First-principles data

We ran r2SCAN meta-GGA on intermetallic NbNiIr (space group Ama2) and found that its formation energy is -0.37 eV per atom.
We ran r2SCAN meta-GGA on perovskite-type rubidium tantalate and found that its shear modulus is 138.2 GPa and its Young's modulus is 339 GPa.
When the sodium nickel scandium oxide Na2NiScO4 (space group P-1) is calculated with r2SCAN+U, the formation energy is -2.23 eV per atom.
We ran r2SCAN+rVV10 on the zinc gallium zirconium nitride Zn2GaZr2N5 (space group R3m) and found that its magnetic moment is 0.00 μB per atom.
We ran HSE06 hybrid DFT on LiSrSb (space group Pnma) and found that its theoretical least direct gap is 1.21 eV.
When InPBr (space group P-3m1) is calculated with r2SCAN+rVV10, the density is 4.18 g/cm³, the energy above competing phases is 105 meV/atom and the cohesive energy is 3.06 eV/atom.
We ran r2SCAN meta-GGA on Dion–Jacobson RbNdTa2O7 (space group P4/mmm) and found that its formation energy is -3.17 eV per atom.
We ran PBEsol+DMFT at 600 K with a fixed double counting on D022 VNi3 (space group I4/mmm) (double counting: fixed, kelvin: 600) and found that its magnetic ions' share of the states at the poorer edge of the gap by DMFT, taken as 0 if there is no gap or a wide band sets it is 0.0 %.
We ran r2SCAN+rVV10 on La2NCl3 (space group Ibam) and found that its theoretical least direct gap is 3.63 eV.
When the sodium manganese oxide Na4Mn5O10 (space group C2/m) is calculated with r2SCAN+U+rVV10, the density is 4.24 g/cm³.
When RhSi (space group Pnma) (no spin) is calculated with r2SCAN meta-GGA, the shear modulus is 105 GPa and the Young's modulus is 270 GPa.
We ran r2SCAN meta-GGA on RbNb3O2N4 (space group Immm) and found that its density is 4.86 g/cm³, its energy above competing phases is 23 meV/atom and its cohesive energy is 6.08 eV/atom.